Simulation summary

Crystal & Case & Method & Remark & Result \\
\hline
amorphous multicomponent oxide with In, Ga and Zn cations in a mole ratio of 3:2:1 & O atom (neighbours Ga at 1.85 Å (which has 4 O), In at 2.21 Å (5 O), In at 2.28 Å (6 O), In at 2.32 Å (6 O)), undefected host, quenched structure no. 2, broadening width 1 eV, energies corrected to reproduce the experimental peak in ZnO & r2SCAN with half a core hole & not checked against measurements; a learned potential made the glass & peak cross-section of the O K-edge absorption (1st of 2 peaks) 0.97 Mb; peak cross-section of the O K-edge absorption (2nd of 2 peaks) 1.34 Mb \\
a-InZnO (In:Zn = 1:2) & O atom (neighbours Zn at 1.94 Å (which has 4 O), In at 2.10 Å (5 O), Zn at 2.15 Å (4 O), Zn at 2.18 Å (5 O), Zn at 2.26 Å (5 O)), undefected host, quenched structure no. 5, broadening width 1 eV, energies corrected to reproduce the experimental peak in ZnO & LAK with a full core hole on r2SCAN geometries & not checked against measurements; a learned potential made the glass & peak cross-section of the O K-edge absorption (1st of 3 peaks) 1.03 Mb; peak cross-section of the O K-edge absorption (2nd of 3 peaks) 0.76 Mb; peak cross-section of the O K-edge absorption (3rd of 3 peaks) 0.54 Mb \\
amorphous In-Ga oxide (In:Ga = 1:2) & O atom (neighbours Ga at 1.85 Å (which has 4 O), Ga at 1.87 Å (4 O), Ga at 1.91 Å (4 O); 2.35 Å from the defect) at an O vacancy (charge +2; the missing O was bonded to 4 Ga; nearest metals Ga at 2.1 Å, Ga at 2.1 Å, Ga at 2.1 Å, Ga at 2.2 Å and Ga at 3.3 Å), 1 eV broadening, energy scale calibrated to ZnO's measured peak & r2SCAN with a full core hole & not checked against measurements; a learned potential made the glass & peak cross-section of the O K-edge absorption (1st of 4 peaks) 1.03 Mb; peak cross-section of the O K-edge absorption (2nd of 4 peaks) 0.95 Mb; peak cross-section of the O K-edge absorption (3rd of 4 peaks) 0.81 Mb; peak cross-section of the O K-edge absorption (4th of 4 peaks) 0.56 Mb \\
amorphous multicomponent oxide with In, Ga and Zn cations in a mole ratio of 2:3:1 & O atom (neighbours Ga at 1.87 Å (which has 4 O), Ga at 1.87 Å (4 O), Ga at 1.92 Å (4 O)), undefected host, quenched structure no. 8, broadening width 1 eV, energies corrected to reproduce the experimental peak in ZnO & r2SCAN with half a core hole & not checked against measurements; a learned potential made the glass & peak cross-section of the O K-edge absorption (1st of 3 peaks) 1.45 Mb; peak cross-section of the O K-edge absorption (2nd of 3 peaks) 0.86 Mb; peak cross-section of the O K-edge absorption (3rd of 3 peaks) 0.62 Mb \\
amorphous multicomponent oxide with In, Ga and Zn cations in a mole ratio of 1:2:1 & O atom (neighbours Ga at 1.90 Å (which has 5 O), Ga at 1.92 Å (4 O), Zn at 2.08 Å (4 O), Zn at 2.31 Å (4 O)), quenched sample #8, defects: none, rearranged to lower energy, broadening: 1 eV, energy calibration: measured ZnO peak & r2SCAN with half a core hole & not checked against measurements; a learned potential made the glass & peak cross-section of the O K-edge absorption (1st of 2 peaks) 1.05 Mb; peak cross-section of the O K-edge absorption (2nd of 2 peaks) 1.41 Mb \\
melt-quenched amorphous InGaZnO₄ (quench rate 3 K/ps) & O atom (neighbours Ga at 1.81 Å (which has 4 O), Zn at 1.94 Å (5 O), Zn at 1.99 Å (3 O); 2.85 Å from the defect) at an O vacancy (charge 0; the missing O was bonded to 1 In, 1 Ga and 1 Zn; nearest metals In at 1.7 Å, Zn at 2.0 Å, Ga at 2.1 Å, Zn at 2.8 Å and Ga at 3.1 Å), 1 eV smearing, energy calibration from the experimental ZnO peak position & r2SCAN with half a core hole & not checked against measurements; a learned potential made the glass; it may ionize in a larger cell & peak cross-section of the O K-edge absorption (1st of 3 peaks) 1.19 Mb; peak cross-section of the O K-edge absorption (2nd of 3 peaks) 0.81 Mb; peak cross-section of the O K-edge absorption (3rd of 3 peaks) 0.57 Mb \\
a-GaZnO (Ga:Zn = 2:1) & O atom (neighbours Ga at 1.84 Å (which has 4 O), Ga at 1.84 Å (4 O), Zn at 2.05 Å (4 O); 2.13 Å from the defect) at an O vacancy (charge +2; the missing O was bonded to 1 Ga and 2 Zn; nearest metals Ga at 1.9 Å, Zn at 2.9 Å, Ga at 2.9 Å, Zn at 3.0 Å and Zn at 3.1 Å), 1 eV smearing, energy calibration from the experimental ZnO peak position & LAK with a full core hole on r2SCAN geometries & not checked against measurements; a learned potential made the glass & peak cross-section of the O K-edge absorption (1st of 4 peaks) 1.08 Mb; peak cross-section of the O K-edge absorption (2nd of 4 peaks) 1.00 Mb; peak cross-section of the O K-edge absorption (3rd of 4 peaks) 0.60 Mb; peak cross-section of the O K-edge absorption (4th of 4 peaks) 0.39 Mb \\
amorphous multicomponent oxide with In, Ga and Zn cations in a mole ratio of 2:1:3 & O atom (neighbours Ga at 1.86 Å (which has 4 O), Zn at 2.02 Å (4 O), Zn at 2.04 Å (4 O), In at 2.20 Å (5 O)), undefected host, quenched structure no. 2, broadening width 1 eV, energies corrected to reproduce the experimental peak in ZnO & r2SCAN with a full core hole & not checked against measurements; a learned potential made the glass & peak cross-section of the O K-edge absorption (1st of 3 peaks) 1.13 Mb; peak cross-section of the O K-edge absorption (2nd of 3 peaks) 1.24 Mb; peak cross-section of the O K-edge absorption (3rd of 3 peaks) 0.33 Mb \\
a-GaZnO (Ga:Zn = 1:2) & O atom (neighbours Ga at 1.82 Å (which has 4 O), Zn at 1.92 Å (4 O), Zn at 1.93 Å (4 O); 2.99 Å from the defect) at an O vacancy (charge 0; the missing O was bonded to 4 Zn; nearest metals Zn at 1.5 Å, Zn at 1.5 Å, Zn at 1.8 Å, Ga at 2.9 Å and Zn at 3.0 Å), 1 eV smearing, energy calibration from the experimental ZnO peak position & r2SCAN with a full core hole & not checked against measurements; a learned potential made the glass & peak cross-section of the O K-edge absorption (the only peak) 1.12 Mb \\
Ga₂O₃ in the amorphous state & O atom (neighbours Ga at 1.82 Å (which has 4 O), Ga at 1.93 Å (5 O), Ga at 1.95 Å (5 O)), undefected host, quenched structure no. 8, broadening width 1 eV, energies corrected to reproduce the experimental peak in ZnO & r2SCAN with half a core hole & not checked against measurements; a learned potential made the glass & peak cross-section of the O K-edge absorption (1st of 4 peaks) 1.17 Mb; peak cross-section of the O K-edge absorption (2nd of 4 peaks) 0.94 Mb; peak cross-section of the O K-edge absorption (3rd of 4 peaks) 0.70 Mb; peak cross-section of the O K-edge absorption (4th of 4 peaks) 0.69 Mb \\
amorphous multicomponent oxide with In, Ga and Zn cations in a mole ratio of 1:3:6 & O atom (of a hydroxyl; neighbours Zn at 1.98 Å (which has 4 O), Zn at 2.15 Å (5 O), In at 2.33 Å (6 O); H at 0.983 Å; 0.98 Å from the defect) at interstitial H (charge +1; as a hydroxyl; nearest metals Zn at 2.4 Å, Zn at 2.4 Å, Zn at 2.5 Å, In at 2.8 Å and Ga at 2.8 Å), 1 eV smearing, energy calibration from the experimental ZnO peak position & r2SCAN with half a core hole & not checked against measurements; a learned potential made the glass; includes a lasting rearrangement of the glass & peak cross-section of the O K-edge absorption (1st of 2 peaks) 0.80 Mb; peak cross-section of the O K-edge absorption (2nd of 2 peaks) 1.70 Mb \\
a-InZnO (In:Zn = 5:1) & O atom (neighbours In at 2.09 Å (which has 5 O), In at 2.09 Å (6 O), In at 2.11 Å (6 O)), undefected host, quenched structure no. 6, broadening width 1 eV, energies corrected to reproduce the experimental peak in ZnO & LAK with a full core hole on r2SCAN geometries & not checked against measurements; a learned potential made the glass & peak cross-section of the O K-edge absorption (1st of 3 peaks) 0.86 Mb; peak cross-section of the O K-edge absorption (2nd of 3 peaks) 0.83 Mb; peak cross-section of the O K-edge absorption (3rd of 3 peaks) 0.45 Mb \\